{"compound": "Ni2In-type AlZr2 (10-10) surface", "method": "r²SCAN+rVV10", "work function Φ [eV]": 3.60}
{"compound": "sulvanite-type copper vanadium telluride", "space_group": "P-43m, #215", "method": "r²SCAN+rVV10", "mass density [g/cm^3]": 6.25, "decomposition energy (negative if stable) [meV/atom]": -26, "atomisation energy per atom [eV atom⁻¹]": 3.69}
{"compound": "NbLa3Sb5", "space_group": "P63/mcm, #193", "method": "r²SCAN+rVV10", "bulk modulus B [GPa]": 69}
{"compound": "Rb3LiO8 (112) surface", "space_group": "I4/mmm, #139", "method": "r²SCAN", "E_vac − E_VBM [eV]": 4.23}
{"compound": "InCo8Hf3", "space_group": "P3m1, #156", "method": "r²SCAN", "calculated band-gap energy [eV]": 0.00}
{"compound": "SnTb5Te4", "space_group": "I4/m, #87", "system": "face: (0 0 1)", "method": "GGA-PBEsol", "surface energy weighted by Wulff facet area fractions [J/m²]": 0.52, "flatness of the equilibrium crystal shape": 1, "elongation of the equilibrium crystal shape": 1, "Wadell sphericity of the Wulff polyhedron": 0.81, "formation energy of a 5 nm nanoparticle [eV atom⁻¹]": -1.160, "A({001})/A_total from the Wulff construction [%]": 33.7}
{"compound": "tungsten(V) oxide", "space_group": "P2/m, #10", "method": "r²SCAN+U", "bulk modulus B [GPa]": 213}
{"compound": "CuDySi (10-12) surface", "space_group": "P63/mmc, #194", "method": "RPBE", "RPBE molecular adsorption energy of NH3 [eV]": -0.77}
{"compound": "zirconium phosphite", "space_group": "P-3m1, #164", "method": "r²SCAN+D4", "mass density [g/cm^3]": 3.02, "decomposition energy (negative if stable) [meV/atom]": -18}
{"compound": "Y5Sb4Se", "space_group": "Immm", "system": "(010) surface", "method": "r²SCAN+rVV10", "work function Φ [eV]": 3.59}
{"compound": "TeSO4", "space_group": "Cc, #9", "system": "Cu-for-Te substitution (CuTe)", "method": "the study of a defect (r²SCAN, against HSE06's band edges)", "defect formation energy (DFE) with E_F at the center of the band gap, under defect-favoring growth conditions [eV]": 0.99}
{"compound": "TiNb2Te6", "space_group": "C2/m", "method": "r²SCAN+D4", "remark": "the magnetic order is undecided", "largest site-resolved magnetic moment [μ_B]": 0.47, "magnetisation μ_0M [T]": 0.06, "absolute spin polarisation at the Fermi level [%]": 3, "E(lowest non-FM order) − E(FM) [meV per magnetic atom]": 0.0}
{"compound": "GaMnGe", "space_group": "P4/nmm, #129", "method": "r²SCAN+rVV10", "largest site-resolved magnetic moment [μ_B]": 3.19, "magnetisation μ_0M [T]": 0.00, "absolute spin polarisation at the Fermi level [%]": 0.00, "E(lowest non-FM order) − E(FM) [meV per magnetic atom]": -15, "experimental value": "ordered moment 1.66 μB (Cu2Sb type, for Mn, M(I) site), saturation magnetisation 0.417 T (293 K)"}
{"compound": "SnZr3O8", "space_group": "Cmm2, #35", "system": "no spin", "method": "r²SCAN", "mass density [g/cm^3]": 6.32, "atomisation energy per atom [eV atom⁻¹]": 6.81}
{"compound": "BGSe", "space_group": "Pc, #7", "method": "r²SCAN", "E_f [eV atom⁻¹]": -1.04}
{"compound": "δ-AuSn", "space_group": "P63/mmc", "system": "(10-10) surface", "method": "r²SCAN", "work function Φ [eV]": 4.32}